DFT results

crystal & space group & case & functional & result \\
\hline
RbNdS$_{2}$ & R$\bar{3}$m, No. 166 & 300 K & r²SCAN+rVV10 & lattice thermal conductivity κ$_{L}$ 3.8 W/mK; k$_{L}$ (no isotope scattering) 3.9 W/mK; κ$_{L}$ at 100 nm grain size 2.8 W/mK; thermal diffusivity of the lattice 2.8 mm²/s; volumetric specific heat at constant volume 1.35 MJ/(m³ K); heat-capacity-weighted anharmonic linewidth (% of frequency) 1.8 \\
PtGeO$_{4}$ & C2/m, No. 12 & hole-type charge carriers & r²SCAN + SOC & thermopower S with 1e+18 carriers/cm³ at 300 K 721 μV/K; thermopower S with 1e+19 carriers/cm³ at 300 K 523 μV/K; thermopower S with 1e+20 carriers/cm³ at 300 K 326 μV/K; thermopower S with 1e+21 carriers/cm³ at 300 K 148 μV/K \\